With PET-OMat-S (machine-learned potential), we obtain for neutral Cu_{i} in zinc-blende AlP (54-atom simulation cell, P-rich chemical potentials) a defect formation enthalpy ΔHf of 1.1 eV. Calculations on a neutral Sn vacancy in L12 LaSn3 (space group Pm-3m) (32-atom cell, La-rich) with GGA-PBEsol yield a defect formation enthalpy ΔHf of 0.0 eV.